First-principles data

Crystal; Symmetry; Functional; Remark; ΔE_mix vs. P4mm RuCo2GeSi2 and P4mm RuCo2PtSi2 [meV/atom]
Ru2Co4PtGeSi4; I4mm; r2SCAN; doubtful: it includes the strain energy of another functional's geometry; -30.95